DFT results

| compound | symmetry | system | theory | result |
|---|---|---|---|---|
| Ba4TaN4 | P-1 | - | r²SCAN | theoretical band-gap energy 0.31 eV |
| Bi8S3 | R-3m | - | r2SCAN+rVV10 | formation energy -0.17 eV/atom |
| Ta10S21 | Pmma | - | r2SCAN+rVV10 | density 6.76 g/cc; energy relative to the most stable decomposition products 25 meV atom⁻¹; cohesion energy 5.93 eV/atom; D(E_F) 0.31 per eV per atom |
| Mo7Si15O41(BO3)(PO4) | P1 | - | r2SCAN+U | cell volume per atom 11.9 Å³/atom |
| Zn3Sc3N5 | P63/mmc | neutral N vacancy | r²SCAN | total magnetic moment change ΔM upon vacancy formation 1 Bohr magnetons |
| Ca3Y4S8 | C2/m | - | r²SCAN | formation energy -2.39 eV/atom |
| MgTi2CN2 | P-3m1 | - | r²SCAN | cell volume per atom 9.9 Å³/atom |
| LiPr4CuO8 | Cmmm | - | r²SCAN | cell volume per atom 14.0 Å³/atom |